First-principles data

Crystal	Symmetry	System	Functional	Remark	Result
FeVF5	P42/mnm	-	r²SCAN+U	-	magnetic moment 0.0 μB/atom
Ca$_3$MoO$_6$Sc	R$\bar{3}$c, rhombohedral	-	DFT-r2SCAN	-	shear modulus 58 GPa; Young's modulus 151 GPa
MgB12H9	C2	-	r²SCANh	-	magnetic moment 0.0 μB/atom
C$_2$Mo$_2$Ta	C2/m, monoclinic	-	DFT-r2SCAN	-	volume 12 Å³/atom
LiFeSe2	P-42m	-	r²SCAN+rVV10	-	volume 25 Å³/atom
HfGe2N4	C2/m	-	DFT-r2SCAN	-	density 7.36 g/cm³; energy above competing phases 49 meV/atom; cohesive energy 5.44 eV/atom
BPt$_2$Ta	Cmcm, orthorhombic	spin polarization neglected	DFT-r2SCAN	-	calculated band gap 0.0 eV
Li2MgFe2O5	R-3m	-	r²SCAN+U	the magnetic order is undecided	largest atomic moment 3.84 μB; magnetisation 0.04 T; size of the spin polarisation at Fermi level 44 %; lead of parallel spins over the best other order -114.1 meV per magnetic atom